Calculated properties

Q: What does r2SCAN+rVV10 give for Cu2WSe4 (P-42m)?
A: The mean Bader atomic volume of copper is 14.2 Å3, the mean Bader atomic volume of tungsten is 15.8 Å3 and the mean Bader atomic volume of selenium is 30.8 Å3.

Task: estimate the r2SCAN result for CoLa4Zn2 (P21/m, no. 11).
Answer: mean Bader atomic volume of lanthanum 27.8 Å3, mean Bader atomic volume of cobalt 22.0 Å3 and mean Bader atomic volume of zinc 29.4 Å3

Q: What does r2SCAN give for Y3Pt4In4 (Immm)?
A: The mean Bader atomic volume of yttrium is 15.7 Å3, the mean Bader atomic volume of platinum is 27.7 Å3 and the mean Bader atomic volume of indium is 20.2 Å3.

Task: estimate the r2SCAN+rVV10 result for Br4Cs2Ra (I-42d, no. 122).
Answer: mean Bader atomic volume of cesium 37.2 Å3, mean Bader atomic volume of radium 33.1 Å3 and mean Bader atomic volume of bromine 41.7 Å3

Q: What does r2SCAN give for Sc13Mg2 (P-1)?
A: The mean Bader atomic volume of scandium is 23.6 Å3 and the mean Bader atomic volume of magnesium is 30.5 Å3.

Q: What does r2SCAN give for Cs2Be3S4 (Ibam)?
A: The mean Bader atomic volume of cesium is 32.1 Å3, the mean Bader atomic volume of beryllium is 2.1 Å3 and the mean Bader atomic volume of sulfur is 31.3 Å3.

Task: estimate the r2SCAN+U result for Sr2YUO6 (P21/c).
Answer: mean Bader atomic volume of strontium 17.0 Å3, mean Bader atomic volume of yttrium 12.3 Å3, mean Bader atomic volume of uranium 15.2 Å3 and mean Bader atomic volume of oxygen 15.3 Å3

Task: estimate the r2SCAN result for NaCl-type lanthanum monoxide.
Answer: mean Bader atomic volume of lanthanum 21.0 Å3 and mean Bader atomic volume of oxygen 13.1 Å3

Q: What does r2SCAN give for Ag7F12Zn (R-3, no. 148)?
A: The mean Bader atomic volume of silver is 20.4 Å3, the mean Bader atomic volume of zinc is 8.2 Å3 and the mean Bader atomic volume of fluorine is 15.1 Å3.

Task: estimate the r2SCAN result for CPtV2 (R-3m, no. 166).
Answer: mean Bader atomic volume of vanadium 8.6 Å3, mean Bader atomic volume of platinum 19.6 Å3 and mean Bader atomic volume of carbon 10.1 Å3

Task: estimate the r2SCAN result for LaYUO6 (P-31c).
Answer: mean Bader atomic volume of lanthanum 19.9 Å3, mean Bader atomic volume of yttrium 12.8 Å3, mean Bader atomic volume of uranium 14.4 Å3 and mean Bader atomic volume of oxygen 16.1 Å3

Q: What does r2SCAN give for dicobalt arsenide (P-62m, no. 189)?
A: The mean Bader atomic volume of cobalt is 10.7 Å3 and the mean Bader atomic volume of arsenic is 14.9 Å3.

Task: estimate the r2SCAN+U+rVV10 result for AgBr4Cl2Cs2Cu (I4/mmm, no. 139).
Answer: mean Bader atomic volume of cesium 36.1 Å3, mean Bader atomic volume of silver 17.3 Å3, mean Bader atomic volume of copper 12.1 Å3, mean Bader atomic volume of bromine 32.5 Å3 and mean Bader atomic volume of chlorine 30.1 Å3

Q: What does r2SCAN+U give for I8PuSn2Tl (P2/m, no. 10)?
A: The mean Bader atomic volume of thallium is 33.1 Å3, the mean Bader atomic volume of plutonium is 23.4 Å3, the mean Bader atomic volume of tin is 26.5 Å3 and the mean Bader atomic volume of iodine is 52.5 Å3.

Task: estimate the r2SCAN result for La2PPt7Rh (Amm2, no. 38).
Answer: mean Bader atomic volume of lanthanum 19.8 Å3, mean Bader atomic volume of rhodium 19.6 Å3, mean Bader atomic volume of platinum 18.6 Å3 and mean Bader atomic volume of phosphorus 13.4 Å3

Task: estimate the r2SCAN result for Co2RuY2 (C2/c, no. 15).
Answer: mean Bader atomic volume of yttrium 15.7 Å3, mean Bader atomic volume of cobalt 18.0 Å3 and mean Bader atomic volume of ruthenium 24.8 Å3